{"compound": "Au4BiSb", "space_group": "Amm2", "method": "r²SCAN", "remark": "elastically unstable", "elastic constant (C44) [GPa]": -3.6, "elastic constant (C55) [GPa]": 23.1, "elastic constant (C66) [GPa]": 19.4}